First-principles data

crystal  symmetry  theory  work function [eV]
(010) monoclinic Ti6O11 surface  #12  r²SCAN  3.81